V5FeRu6 [Cmmm]
functional: DFT (r2SCAN)
Fe atomic magnetic moment μ(Fe): 3.31 μ_B

SrPtAs [P-6m2]
functional: DFT (r2SCAN)
Bader partial charge averaged over Sr sites: 1.46 e
Bader partial charge averaged over Pt sites: -0.95 e
Bader partial charge averaged over As sites: -0.51 e

C10H10CuN4O6 [P2_1/c, monoclinic]
functional: r²SCAN+rVV10
energy above the convex hull: 250 meV/atom
cohesive energy (E_coh): 4.92 eV atom⁻¹
ρ_calc: 2.05 g/cm^3

Ba2MgAu [P4/mmm, tetragonal]
functional: DFT (r2SCAN)
lightness (L*): 76
a*: -11
color parameter b*: 0.00
colour coordinate C* (CIELAB): 11

Ba2Pd2Ga [Immm, orthorhombic]
functional: DFT (r2SCAN)
⟨V_Bader⟩(Ba): 28.4 Å3
⟨V_Bader⟩(Pd): 26.6 Å3
⟨V_Bader⟩(Ga): 24.4 Å3

beta-TiFeH [Pmma, orthorhombic]
functional: DFT (r2SCAN)
Curie temperature (Tc): 724 K
mean-field ordering temperature: 880 K
Weiss temperature: 880 K
spin-wave bandwidth: 719 meV

CaZrAu2Ga2 [P-6m2]
functional: DFT (r2SCAN)
distance between the nearest gold and gallium atoms: 2.57 angstrom
distance between the nearest zirconium and gallium atoms: 2.92 angstrom
distance between the nearest calcium and gold atoms: 3.24 angstrom

Ni5IrZn6 [Cmmm, orthorhombic]
functional: DFT (r2SCAN)
formation energy from the elements: -0.25 eV atom⁻¹

La2RhGa2 [C2/m, monoclinic]
functional: DFT (r2SCAN)
interband imaginary permittivity ε″ at 3 eV: 12
interband imaginary permittivity ε″ at 5 eV: 7.4

BaGa2 [Imma]
functional: DFT (r2SCAN)
lightness (L*): 81
a*: 0.00
color parameter b*: -2
colour coordinate C* (CIELAB): 2

KTl2UCl8 [P2/m, monoclinic]
functional: hybrid DFT (HSE06)
calculated smallest direct band-gap energy Eg,dir: 1.96 eV

Na2TlInO4 [P2/m, monoclinic]
functional: DFT (r2SCAN)
atomic volume: 12.9 Å3/atom